We ran BEEF-vdW on InNbO4 [P-1, No. 2] (remark: doubtful: it includes the strain energy of another functional's geometry) and found that its energy relative to the P2/c order is 76.18 meV/atom. When PbCd2SSe2 [Imm2] is calculated with vdW-DF2, the volume is 33.8 Å³ per atom. When hexagonal perovskite BaNiO3 is calculated with PBEsol, the mean electron effective mass is 1.28 electron masses. We ran PET-MAD-S 1.6 (machine-learned potential) on Ti5Cd3 [Cmmm, No. 65] and found that its volume is 18.1 Å³ per atom.